First-principles data

[DFT-r2SCAN] Ta6NbGe (tantalum niobium germanide) (I2_12_12_1): volume = 18 Å³/atom
[DFT-r2SCAN] K2Sn2BiAs (potassium tin bismuth arsenide) (P2_1): volume = 36 Å³/atom
[DFT-r2SCAN] Sr3CaSi2S8 (P1): volume = 24 Å³/atom
[DFT-r2SCAN] SrMg6P2 (strontium magnesium phosphide) (P4/mmm): volume = 22 Å³/atom